| Formula | Symmetry | Case | Theory | Remark | Result |
|---|---|---|---|---|---|
| Ir-Sn compound IrSn4 | C2/m | - | r2SCAN meta-GGA | - | density of states within about 0.4 eV of the Fermi energy 0.325 states/eV per atom |
| Rh-Ni-Zn compound Rh3NiZn4 | P4/mmm | Ga at the Zn position (Ga(Zn)) (14-fold site), 25% Ga | vdW-DF3-opt1 | - | density of states within about 0.4 eV of the Fermi energy 0.482 states/eV per atom |
| Mg-Ag-Cu compound Mg2Ag5Cu | Pbam | neutral vacant Mg site (Va(Mg)), 32-atom cell | SCAN+rVV10 | - | density of states within about 0.4 eV of the Fermi energy 0.283 states/eV per atom |
| Ir-Rh-Co compound Ir2Rh3Co5 | P3m1 | Fe at the Co position (Fe(Co)) (site 3 of 5), 6.67% Fe | r2SCAN meta-GGA | - | density of states within about 0.4 eV of the Fermi energy 1.027 states/eV per atom; spin polarization near E_F -17.17 %; net spin magnetization integrated over the cell 33.88 μ_B; maximum local spin moment 3.106 μ_B |
| Sc-Pt compound ScPt2 | Fddd | - | HSE06 hybrid DFT | - | density of states within about 0.4 eV of the Fermi energy 0.276 states/eV per atom |
| Os-Ru-Pd compound OsRu2Pd4 | C2/m | - | DFT-LDA | - | density of states within about 0.4 eV of the Fermi energy 1.148 states/eV per atom |
| As4Si2Sn | P-42m | neutral As-on-Sn antisite (As(Sn)), 28-atom cell | DFT (PBEsol) | - | density of states within about 0.4 eV of the Fermi energy 0.119 states/eV per atom |
| Sc-Pd-Cu compound Sc3PdCu8 | P3m1 | - | optPBE-vdW | - | density of states within about 0.4 eV of the Fermi energy 0.634 states/eV per atom |
| Mo-Fe-Pt compound MoFe4Pt | F-43m | - | r²SCAN+rVV10 | doubtful | density of states within about 0.4 eV of the Fermi energy 0.665 states/eV per atom; spin polarization near E_F -24.93 %; maximum local spin moment 2.577 μ_B |
| hexagonal CuS | - | P at the S position (P(S)) (4-fold site), 16.7% P | DFT-LDA | - | density of states within about 0.4 eV of the Fermi energy 0.338 states/eV per atom |
| C15 LuRh2 | Fd-3m | neutral Lu vacancy, 24-atom cell | DFT (PBEsol) | - | density of states within about 0.4 eV of the Fermi energy 0.802 states/eV per atom |
| SrCa2In2Ge (strontium calcium indium germanide) | Cmcm | neutral vacant Ge site (Va(Ge)), 36-atom cell | HSE06 hybrid DFT | - | density of states within about 0.4 eV of the Fermi energy 0.362 states/eV per atom |
| Au-Ga-Sn compound Au4Ga3Sn3 | P3m1 | neutral vacant Au site (Va(Au)) (site 1 of 4), 40-atom cell | TPSS | - | density of states within about 0.4 eV of the Fermi energy 0.368 states/eV per atom |
| Y4ZrSi3 (yttrium zirconium silicide) | P-31m | Hf at the Zr position (Hf(Zr)), 1 in 4 | DFT (PBEsol) | - | density of states within about 0.4 eV of the Fermi energy 0.774 states/eV per atom |
| In3Ga3N4As2 | P3m1 | Si substituting for Ga (site 2 of 3), 1 in 9 | HSE06 hybrid DFT | - | density of states within about 0.4 eV of the Fermi energy 0.105 states/eV per atom |
| La2Pd4AuSb3 (lanthanum palladium gold antimonide) | C222 | - | r2SCAN meta-GGA | - | density of states within about 0.4 eV of the Fermi energy 0.419 states/eV per atom |
| V-Ir-Co compound VIr2Co | P4/mmm | Nb at the vanadium position (Nb(V)), 1 in 8 | r2SCAN meta-GGA | - | density of states within about 0.4 eV of the Fermi energy 0.606 states/eV per atom |
| TiCu2Al | Fm-3m | Ni substituting for Cu, 1 in 16 | HISS | - | density of states within about 0.4 eV of the Fermi energy 0.285 states/eV per atom |
| CuAu2Te4 (copper gold telluride) | C2/m | neutral B interstitial defect (B(i)), 28-atom cell | HSE06 hybrid DFT | - | density of states within about 0.4 eV of the Fermi energy 0.390 states/eV per atom |
| NiAs-type STi | - | B at the S position (B(S)), 1 in 18 | HSE06 hybrid DFT | - | density of states within about 0.4 eV of the Fermi energy 0.351 states/eV per atom |
| Y-Ir-Pd-Ga compound Y2Ir3PdGa4 | P-4m2 | neutral Pd-on-Ir antisite (Pd(Ir)) (4-fold site), 30-atom cell | r2SCAN meta-GGA | - | density of states within about 0.4 eV of the Fermi energy 0.546 states/eV per atom |
| Ca-Zn-Al compound Ca6ZnAl | C2/m | neutral vacant Ca site (Va(Ca)) (13-fold site), 32-atom cell | HSE06 hybrid DFT | - | density of states within about 0.4 eV of the Fermi energy 0.672 states/eV per atom |
| AsCaPPd2 | I4mm | Bi at the As position (Bi(As)), 1 in 9 | DFT-LDA | - | density of states within about 0.4 eV of the Fermi energy 0.413 states/eV per atom |
| Ag-Pd-Zn-Al compound Ag8PdZnAl2 | I4mm | far pair | MS2 | - | density of states within about 0.4 eV of the Fermi energy 0.308 states/eV per atom |
| Cr3MoB4 (chromium molybdenum boride) | Cm | - | r2SCAN meta-GGA | - | density of states within about 0.4 eV of the Fermi energy 0.587 states/eV per atom; energy of mixing ΔE_mix (reference states: CrB and MoB, both in space group Cmcm) 36.15 meV/atom |
| Ru7Ir3 | P-6m2 | Cu substituting for Ru (site 1 of 4), 14.3% Cu | r2SCAN meta-GGA | - | density of states within about 0.4 eV of the Fermi energy 0.888 states/eV per atom |
| Sn2Ge3 (tin germanide) | Cm | Pb at the Sn position (Pb(Sn)) (next to 3 Ge and 1 Sn), 1 in 12 | r2SCAN meta-GGA | - | density of states within about 0.4 eV of the Fermi energy 0.072 states/eV per atom |
| CaLaPdCu | Amm2 | - | HSE12 | - | density of states within about 0.4 eV of the Fermi energy 0.518 states/eV per atom |
| LiCo2O4 | Fd-3m | neutral O vacancy, 28-atom cell | r2SCAN meta-GGA | - | density of states within about 0.4 eV of the Fermi energy 0.572 states/eV per atom; spin polarization near E_F -52.81 %; net spin magnetization integrated over the cell 3.998 μ_B; maximum local spin moment 1.361 μ_B |
| cubic perovskite FeO3Sr | Pm-3m | Cd at the Fe position (Cd(Fe)), 1 in 7 | r²SCAN+rVV10 | - | density of states within about 0.4 eV of the Fermi energy 0.106 states/eV per atom; spin polarization near E_F 54.55 %; net spin magnetization integrated over the cell 22 μ_B; maximum local spin moment 3.007 μ_B |
| Fe8Co2Ni5Pt | Fmm2 | close pair | r2SCAN meta-GGA | - | density of states within about 0.4 eV of the Fermi energy 0.734 states/eV per atom; spin polarization near E_F -63.43 %; net spin magnetization integrated over the cell 60.88 μ_B; maximum local spin moment 3.080 μ_B; E_int of the pair (< 0 for attraction) 0.040 eV |
| RuIr2Cu2Al4 | C2 | Au substituting for Ru, 1 in 4 | OFR2 | - | density of states within about 0.4 eV of the Fermi energy 0.581 states/eV per atom |